Simulation summary

K₂MnHgCl₆ in No. 2, (110) facet, 3.6 Å slab by PBEsol (remark: not the ground state) => electron affinity 3.6 eV
Li₂NiO₂ in No. 164, (0001) facet, 4.9 Å slab by PBEsol => electron affinity 1.3 eV
GeSi₃ in No. 59, (100) facet, H-capped slab of thickness 5.8 Å by PBEsol => electron affinity 3.4 eV
CsRbY₂Se₄ in No. 187, (11-20) facet, 10.4 Å slab by revTPSS => electron affinity 2.1 eV
BaCaO₂ in No. 62, (010) facet, 3.7 Å slab by HSE06 => electron affinity 0.8 eV
Zn₅SeTe₄ in No. 8, (010) facet, 4.2 Å slab by BEEF-vdW => electron affinity 3.4 eV
RbK₂Cl₃ in No. 71, (010) facet, 12.7 Å slab by LDA => electron affinity 1.7 eV
GeTe2 in I-42d, (110) surface, 16.4 Å film by r2SCAN => electron affinity 4.9 eV
InGeO₃ in No. 162, (10-10) facet, 13.9 Å slab by LDA => electron affinity 4.7 eV
monoclinic AlNbO₄, (110) facet, 7.2 Å slab by LDA => electron affinity 3.7 eV
Rb2TeCl2Br4 in I4/m, (101) surface, 12.2 Å film by r2SCAN+D4 => electron affinity 3.8 eV
CdGeBr₄ in No. 12, two-dimensional structure, 2 ML by HSE06 => electron affinity 3.5 eV